DFT results

Crystal & Space group & System & Theory & Result \\
\hline
X1-Lu$_2$SiO$_5$ & - & $\mathrm{Se_{Si}}$, 1 in 4 & HSE06 & lattice constant a 9.494 Å; lattice constant b 6.484 Å; lattice constant c 6.762 Å; mean distance from the doped site to its 4 nearest neighbours 1.881 Å; change in volume per atom 3.957 % \\
NbRuAl2 & P4/mmm & - & r²SCAN & lattice constant a 2.973 Å; lattice constant c 6.782 Å \\
LiB6C & Amm2 & - & r²SCAN & lattice constant a 4.693 Å; lattice constant b 8.987 Å; lattice constant c 5.635 Å \\
Sb$_2$SeTe$_2$ & P2$_1$/m, monoclinic & - & r2SCAN+D3(BJ) & lattice constant a 7.292 Å; lattice constant b 4.200 Å; lattice constant c 10.48 Å \\
ZrCr2Al4 & I4/mmm & - & r²SCAN & lattice constant a 6.457 Å; lattice constant c 4.996 Å \\
cerium aluminum germanide (CeAl2Ge2) & #164 & - & PBEsol & lattice constant a 4.240 Å; lattice constant c 6.777 Å \\
GaIn$_7$Se$_5$S$_3$ & P3m1, trigonal & $\mathrm{Sb_{S}}$ (site 3 of 3), 1 in 12 & r2SCAN+D3(BJ) & lattice constant a 3.953 Å; lattice constant c 33.16 Å; mean distance from the doped site to its 3 nearest neighbours 2.735 Å; change in volume per atom 0.961 % \\
Mg4YPt2 & P42/mnm & - & r²SCAN & lattice constant a 7.947 Å; lattice constant c 4.444 Å \\
Cu$_6$LuO$_8$ & I4/mmm, tetragonal & $\mathrm{Se_{O}}$, 1 in 16 & r²SCAN & lattice constant a 6.601 Å; lattice constant c 9.361 Å; mean distance from the doped site to its 3 nearest neighbours 2.199 Å; change in volume per atom 5.679 % \\
PbSe$_2$ & Pa$\bar{3}$, cubic & $\mathrm{Te_{Se}}$, 1 in 16 & r²SCAN & lattice constant a 7.259 Å; mean distance from the doped site to its nearest neighbour 2.550 Å; change in volume per atom 1.273 % \\
Hg$_4$Cd$_4$S$_5$Te$_3$ & Pm, monoclinic & $\mathrm{As_{Te}}$ (site 1 of 3), 1 in 6 & r²SCAN & lattice constant a 7.453 Å; lattice constant b 4.304 Å; lattice constant c 14.49 Å; mean distance from the doped site to its 4 nearest neighbours 2.581 Å; change in volume per atom -1.804 % \\
hexagonal WSi$_2$ & - & $\mathrm{Mo_{Si}}$, 1 in 18 & r²SCAN & lattice constant a 4.628 Å; lattice constant c 6.595 Å; mean distance from the doped site to its 10 nearest neighbours 2.654 Å; change in volume per atom 1.948 % \\